DFT results

Formula	Space group	Case	Method	E_vac − EF [eV]
nickel gallium silicide (NiGaSi)	No. 216	(110) surface, treated as non-magnetic	DFT (r2SCAN)	4.84
intermetallic ThAl3 (211)	No. 221	-	DFT (r2SCAN)	3.49
intermetallic Ir15Ga16 (0001)	No. 166	-	DFT (r2SCAN)	4.81
intermetallic Zr3Ni (101)	No. 62	treated as non-magnetic	DFT (r2SCAN)	3.60
intermetallic Zr2WCd2 (001)	No. 139	-	DFT (r2SCAN)	3.87
intermetallic WPd3 (30-31)	No. 194	-	DFT (r2SCAN)	4.94
cobalt aluminum silicide (Co3AlSi5)	No. 15	(310) surface, treated as non-magnetic	DFT (r2SCAN)	4.97
Zr5Pt2In4	Cmmm	(111) surface	DFT (r2SCAN)	4.15
intermetallic Ta2FeOsAl2 (111)	No. 63	-	DFT (r2SCAN)	4.23
Heusler MgNi2In (221)	-	treated as non-magnetic	DFT (r2SCAN)	4.01
ReN2H	Pmn21	(010) surface	r2SCAN+rVV10	3.81
silver bismuth telluride (AgBi2Te4)	No. 166	(0001) surface	r2SCAN+rVV10	5.33